Calculations on griceite (LiF) (uniaxial strain ∥ [001]: +0.5%) with PBEsol+D3 yield an energy relative to the unstrained cell of 0.088 meV/atom and a uniaxial stress, positive in tension of 0.712 GPa.
Calculations on Ge$_3$Si [P$\bar{3}$m1, #164] (uniaxial strain ∥ [0001]: +1.6%) with GFN1-xTB (tight binding) yield an energy relative to the unstrained cell of 2.134 meV/atom and a uniaxial stress, positive in tension of 1.806 GPa.
Calculations on Pt$_2$AuAg [C2/m, #12] (+1.12% [100]/[010] shear strain) with EAM (force field) yield an energy relative to the unstrained cell of 0.215 meV/atom and a shear stress of 0.396 GPa.
With Stillinger-Weber (force field), we obtain for CdHg$_5$Te$_6$ [P31m, #157] (+1.5% [1$\bar{1}$00]/[0001] shear strain) (remark: doubtful: the cell may not be fully relaxed) an energy relative to the unstrained cell of 0.330 meV/atom.
Calculations on Sn2GeSi [P-4m2] (+1% uniaxial strain along [110], other dimensions held) with GFN1-xTB (tight binding) yield an energy relative to the unstrained cell of 0.758 meV/atom and a uniaxial stress, positive in tension of 0.861 GPa.
Calculations on MoN [P63/mmc] (+1.6% biaxial strain in the (0001) plane) with SevenNet-l3i5 (machine-learned potential) yield an energy relative to the unstrained cell of 8.821 meV/atom and a mean in-plane stress, positive in tension of 8.319 GPa.
With r²SCAN, we obtain for In$_7$AlAs$_8$ [Pmm2, #25] (+1.5% (001) biaxial strain) an energy relative to the unstrained cell of 3.118 meV/atom and a mean in-plane stress, positive in tension of 1.194 GPa.
Calculations on K$_4$AgAuSbAs [Cm, #8] (+0.75% (001) biaxial strain) with PET-OMAD-S (machine-learned potential) yield an energy relative to the unstrained cell of 0.373 meV/atom and a mean in-plane stress, positive in tension of 0.257 GPa.
With PET-OMat-S (machine-learned potential), we obtain for Ta$_2$W$_3$ [Fmmm, #69] (uniaxial strain ∥ [100]: +2%) an energy relative to the unstrained cell of 5.499 meV/atom and a uniaxial stress, positive in tension of 5.188 GPa.
Calculations on Ga$_3$As$_2$Sb [Imm2, #44] (-3% (100) biaxial strain) with r²SCAN yield an energy relative to the unstrained cell of 21.43 meV/atom and a mean in-plane stress, positive in tension of -4.662 GPa.
With GGA-PBE, we obtain for Cu2TlInSe4 [I-4] (+2.4% uniaxial strain along [001]) an energy relative to the unstrained cell of 1.551 meV/atom and a uniaxial stress, positive in tension of 0.847 GPa.
With PET-OMAD-S (machine-learned potential), we obtain for B5N2P3 [Imm2] (+2% biaxial strain in the (010) plane) an energy relative to the unstrained cell of 11.98 meV/atom and a mean in-plane stress, positive in tension of 9.967 GPa.
Calculations on MgAlPO$_5$ [P2$_1$/c, #14] (+1.12% [010]/[001] shear strain) with GGA-PBEsol yield an energy relative to the unstrained cell of 0.239 meV/atom and a shear stress of 0.499 GPa.
With GGA-PBEsol, we obtain for Mg3ZnO4 [Pm-3m] (+1.2% uniaxial strain along [111]) an energy relative to the unstrained cell of 1.198 meV/atom and a uniaxial stress, positive in tension of 3.680 GPa.
With GGA-PBE, we obtain for Na$_4$SiO$_4$ [P$\bar{1}$, #2] (-3% axial strain along [010] at fixed cross-section) an energy relative to the unstrained cell of 4.259 meV/atom and a uniaxial stress, positive in tension of -3.448 GPa.
With PET-OMAD-S (machine-learned potential), we obtain for Ge7Si [P3m1] (-0.75% uniaxial strain along [11-20]) an energy relative to the unstrained cell of 0.466 meV/atom and a uniaxial stress, positive in tension of -0.872 GPa.